GGA-PBEsol predicts that Ba2CaZr3O9 [Cmmm] (on the lattice of Ba2CaTi3O9) has a mean distance to the nearest neighbour of 2.102 Å and a mean distance from the Zr site to its 6 nearest neighbours of 1.967 Å.

GGA-PBEsol gives monoclinic Ga3NPAs [Cm] (+2% biaxial strain in the (001) plane, other dimensions held) a mean distance to the nearest neighbour of 2.138 Å, a shortest distance from Ga to its first shell of neighbours of 1.971 Å and a longest distance from Ga to its first shell of neighbours of 2.472 Å.

GGA-PBE gives trigonal Pb2SSe [P3m1] (on the lattice of Hg2SSe) a mean distance to the nearest neighbour of 2.626 Å and a mean distance from the Pb site to its 4 nearest neighbours of 2.665 Å.

r²SCAN predicts that monoclinic HfGe2SiO8 [Pm] (on the lattice of HfTi2SiO8) has a mean distance to the nearest neighbour of 1.897 Å and a mean distance from the Ge site to its 6 nearest neighbours of 1.938 Å.